At the r²SCAN level, In on Si's site with added H near the interface of SiO2 on Si0.75Ge0.25(001) strained to Si (within Si0.75Ge0.25, 3.5 Å from interface no. 1) (remark: one site in one model; shallow levels aren't counted) shows an equilibrium defect charge state across the full band gap of Si0.75Ge0.25 of 0.00 e.
According to TASK, the oxygen vacancy near the interface between a HfO2/SiO2 stack and Si0.75Ge0.25(001) strained to the silicon lattice (in amorphous SiO2, 0.9 Å from interface 1, where SiO2 meets the top (001) surface of Si0.75Ge0.25) (remark: one site in one model; shallow levels aren't counted) has an equilibrium defect charge state across the full band gap of Si0.75Ge0.25 of 0.00 e.